First-principles data

K$_{2}$Mn(SO$_{4}$)$_{2}$·2H$_{2}$O (#2) was studied in r²SCAN+U, where its effective mass of holes at 3° to the b-axis equals 1.9 m₀ and its effective hole mass along a direction tilted 10° from the normal to the b–c plane equals 12 m₀.

Ba3 In2 O5 Te1 (#123) was studied in r2SCAN, where its effective hole mass parallel to the ab plane equals 0.54 m₀.

Within r²SCAN+U, Cs2 F6 V1 (#63) is found to have a hole effective mass along the a axis of 22 m₀.

Within r²SCAN+rVV10, At2 Ba3 O2 (#12) is found to have an effective mass of holes in the b direction of 2.2 m₀ and a hole effective mass along the a axis of 20 m₀.

C24H18Cl2N2PdS2 (P-1) was studied in r²SCAN+rVV10, where its hole eff. mass (4° from [1$\bar{1}$0]) equals 1.9 m₀, its hole eff. mass (17° from [110]) equals 14 m₀ and its effective mass of holes at 11° to the ab-plane normal equals 20 m₀.

C$_{17}$H$_{19}$ClN$_{2}$O$_{3}$ (#5) was studied in r²SCAN+rVV10, where its hole eff. mass (17° from [10$\bar{1}$]) equals 5.5 m₀, its hole eff. mass (34° from [101]) equals 28 m₀ and its effective mass of holes in the b direction equals 35 m₀.

Cs1 Rb2 Sb1 Se4 (#82) was studied in r²SCAN+rVV10, where its effective hole mass parallel to the ab plane equals 1.8 m₀ and its m$_{h}$* along c equals 3.9 m₀.

Within r2SCAN, As2 Li2 Th1 (#164) is found to have an effective hole mass parallel to the ab plane of 0.62 m₀ and a m$_{h}$* along c of 1.1 m₀.